Calculations on Sr3RuO5 (space group #125) with r²SCAN yield a cell volume per atom of 14.7 Å³/atom.

Calculations on NiBSb2 (space group #65) with r²SCAN+rVV10 yield a cell volume per atom of 18.1 Å³/atom.

With r²SCAN, we obtain for ZrSi2N4 (space group #144) a cell volume per atom of 12.1 Å³/atom.

Calculations on Sn3Si (space group #229) with r²SCAN yield a cell volume per atom of 25.5 Å³/atom.